Simulation summary

PBEsol on rescaled r²SCAN geometries run on Mo (Im-3m), free-standing 0.67 nm thick (110) film, 3 atomic layers, with 7.1 Cl atoms/nm² adsorbed in an ordered layer on the top face (remark: this method missed its lab check on elements' work functions) finished: WF (avg. of top and bottom faces) = 4.62 eV
PBEsol on rescaled r²SCAN geometries run on wolfram (W) (Im-3m, no. 229), unsupported (110) film with a thickness of 0.67 nm, made, 3 atomic layers, with 7 N atoms/nm² adsorbed in an ordered layer on the top face (remark: this method missed its lab check on elements' work functions) finished: WF (avg. of top and bottom faces) = 5.31 eV
rev-vdW-DF2 run on adsorbed CO on the (111) surface of platinum, 1.29 nm² cell finished: eΦ at an adsorbate coverage of 7.0 per nm² = 6.19 eV, average net Bader charge on each adsorbate at 7.0 nm^-2 = -0.06 e, eΦ at an adsorbate coverage of 9.3 per nm² = 6.39 eV, average net Bader charge on each adsorbate at 9.3 nm^-2 = -0.09 e, eΦ at an adsorbate coverage of 11.7 per nm² = 6.02 eV, average net Bader charge on each adsorbate at 11.7 nm^-2 = -0.08 e
r²SCAN+rVV10 run on pseudomorphic Al film on Rh(100), 2 monolayers finished: WF = 4.60 eV, minimum interatomic distance between the first monolayer and substrate Rh = 2.54 Å, Bader charge per atom in the first layer = 1.44 e, magnitude of the topmost atomic layer's Hirshfeld magnetic moment per atom (spin only) = 0.00 Bohr magnetons
PBEsol on rescaled r²SCAN geometries run on RhSi (Pnma), free-standing 0.75 nm diameter [010] nanowire, 10 atoms per repeat, as Rh5Si5 (remark: this method missed its lab check on elements' work functions) finished: work function Φ = 4.37 eV
RPBE on rescaled r²SCAN geometries run on scandium trialuminide (Al3Sc) (Pm-3m, no. 221), unsupported (111) film with a thickness of 1.18 nm, made, 5 atomic layers, with 3.5 Cl atoms/nm² adsorbed in an ordered layer on the top face (remark: this method missed its lab check on elements' work functions) finished: WF (avg. of top and bottom faces) = 4.30 eV
r²SCAN+rVV10 run on epitaxial Ag film lattice-matched in plane to single-layer WSe2, 2 monolayers finished: WF = 4.28 eV, minimum interatomic distance between the first monolayer and substrate Se = 2.70 Å, Bader charge per atom in the first layer = 0.06 e, magnitude of the topmost atomic layer's Hirshfeld magnetic moment per atom (spin only) = 0.00 Bohr magnetons, top-layer ε_d relative to E_F = -4.16 eV
rev-vdW-DF2//r²SCAN+rVV10 run on bare Al(111) following sulfur adsorption, 14.5 × 10¹⁴ cm⁻² S added, 0.83 nm² cell (remark: a rebuilt layer, which a real surface needn't reach; r2SCAN+rVV10 missed its lab check on level shifts) finished: WF = 4.24 eV, work function change relative to the unmodified surface = 0.00 eV
RPBE//r²SCAN+rVV10 run on bare Cu(111) following bromine adsorption, 1.5 × 10¹⁴ cm⁻² Br added, 0.66 nm² cell (remark: r2SCAN+rVV10 missed its lab check on level shifts) finished: WF = 4.67 eV, work function change relative to the unmodified surface = 0.01 eV
r²SCAN+rVV10 run on pseudomorphic Zn on Ta(100), 3 monolayers finished: WF = 3.69 eV, minimum interatomic distance between the first monolayer and substrate Ta = 2.75 Å, Bader charge per atom in the first layer = -0.33 e, magnitude of the topmost atomic layer's Hirshfeld magnetic moment per atom (spin only) = 0.00 Bohr magnetons
r²SCAN+rVV10 run on pseudomorphic W on V(100), 3 monolayers (remark: the slab's magnetism may be an artefact) finished: WF = 4.40 eV, minimum interatomic distance between the first monolayer and substrate V = 2.62 Å, Bader charge per atom in the first layer = -0.43 e, magnitude of the topmost atomic layer's Hirshfeld magnetic moment per atom (spin only) = 0.41 Bohr magnetons, top-layer ε_d relative to E_F = 0.13 eV
r²SCAN+rVV10 run on pseudomorphically strained Ta thin film on an adsorbate-free TiN(100) substrate, 3 monolayers finished: WF = 4.59 eV, minimum interatomic distance between the first monolayer and substrate N = 2.09 Å, magnitude of the topmost atomic layer's Hirshfeld magnetic moment per atom (spin only) = 0.00 Bohr magnetons, top-layer ε_d relative to E_F = 0.86 eV
rev-vdW-DF2 run on CHC overlayer on the Si-terminated (011) face of PtSi (b < a < c axis setting), 1.58 nm² cell (remark: the surface itself rearranges; at best metastable in rev-vdW-DF2; a forced packing, past saturation) finished: eΦ at an adsorbate coverage of 11.4 per nm² = 3.04 eV, average net Bader charge on each adsorbate at 11.4 nm^-2 = -0.75 e
r²SCAN+rVV10 run on pseudomorphic Pd film on Ti(0001), 1 monolayer (remark: the slab's magnetism may be an artefact) finished: WF = 4.11 eV, minimum interatomic distance between the first monolayer and substrate Ti = 2.60 Å, magnitude of the topmost atomic layer's Hirshfeld magnetic moment per atom (spin only) = 0.00 Bohr magnetons, top-layer ε_d relative to E_F = -2.72 eV
r²SCAN on rescaled PBEsol geometries run on cobalt monoaluminide (CoAl) (Pm-3m, no. 221), unsupported (110) film with a thickness of 0.8 nm, made, 4 atomic layers, with 8.9 O atoms/nm² adsorbed in an ordered layer on the top face (remark: this method missed its lab check on elements' work functions) finished: WF (avg. of top and bottom faces) = 5.39 eV
r²SCAN+rVV10 run on bare cobalt(0001), full inhibitor layer of butanethiol (bound by BuSH → C4H9S* + ½ H2), 1.47 nm² cell, 6.1 molecules per nm² finished: electron work function = 3.05 eV
rev-vdW-DF2 run on (CH3)3CN-covered Mo/Si-terminated tetragonal MoSi2(110), 1.61 nm² cell finished: eΦ at an adsorbate coverage of 2.5 per nm² = 3.21 eV, average net Bader charge on each adsorbate at 2.5 nm^-2 = -1.41 e, eΦ at an adsorbate coverage of 3.1 per nm² = 3.10 eV, average net Bader charge on each adsorbate at 3.1 nm^-2 = -1.41 e
r²SCAN+rVV10 run on pseudomorphic Ni film on Ag(111), 2 monolayers finished: WF = 4.17 eV, minimum interatomic distance between the first monolayer and substrate Ag = 2.69 Å, Bader charge per atom in the first layer = 0.12 e, magnitude of the topmost atomic layer's Hirshfeld magnetic moment per atom (spin only) = 0.91 Bohr magnetons, top-layer ε_d relative to E_F = -1.48 eV
r²SCAN+rVV10 run on bare Ag(100) following chlorine adsorption, 9.0 × 10¹⁴ cm⁻² Cl added, 1.33 nm² cell (remark: a rebuilt layer, which a real surface needn't reach; this method missed its lab check on level shifts) finished: WF = 5.89 eV, work function change relative to the unmodified surface = 1.62 eV
rev-vdW-DF2 run on an adlayer of CHC on Ir(111), 1.03 nm² cell finished: eΦ at an adsorbate coverage of 1.0 per nm² = 5.37 eV, average net Bader charge on each adsorbate at 1.0 nm^-2 = -0.43 e, eΦ at an adsorbate coverage of 1.9 per nm² = 5.01 eV, average net Bader charge on each adsorbate at 1.9 nm^-2 = -0.46 e, eΦ at an adsorbate coverage of 2.9 per nm² = 4.70 eV, average net Bader charge on each adsorbate at 2.9 nm^-2 = -0.46 e
PBEsol on rescaled r²SCAN geometries run on niobium disilicide (NbSi2) (P6222, no. 180), freestanding [0001]-oriented nanowire, 0.65 nm in diameter,, 15 atoms per repeat, as Nb5Si10 (remark: this method missed its lab check on elements' work functions; partly reconstructed from the ideal cut) finished: work function Φ = 4.53 eV
r²SCAN+rVV10 run on isolated Fe atom on a suspended pristine 1T-TiS2 monolayer, where it lands, in a periodic sheet of 48 atoms finished: work function of the atom-bearing side = 5.57 eV
rev-vdW-DF2 run on an adlayer of CH3 on Al-terminated γ-TiAl(110), 1.37 nm² cell (remark: the surface itself rearranges; at best metastable in rev-vdW-DF2; may be far too high, as forms that rebuild the surface were set aside) finished: eΦ at an adsorbate coverage of 12.4 per nm² = 4.32 eV, average net Bader charge on each adsorbate at 12.4 nm^-2 = -0.81 e
rev-vdW-DF2 run on an adlayer of atomic C on Si-terminated C54-TiSi2(111), 1.36 nm² cell (remark: the surface itself rearranges) finished: eΦ at an adsorbate coverage of 5.1 per nm² = 4.80 eV, average net Bader charge on each adsorbate at 5.1 nm^-2 = -2.18 e, eΦ at an adsorbate coverage of 6.6 per nm² = 4.76 eV, average net Bader charge on each adsorbate at 6.6 nm^-2 = -2.20 e, eΦ at an adsorbate coverage of 10.3 per nm² = 4.64 eV, average net Bader charge on each adsorbate at 10.3 nm^-2 = -2.20 e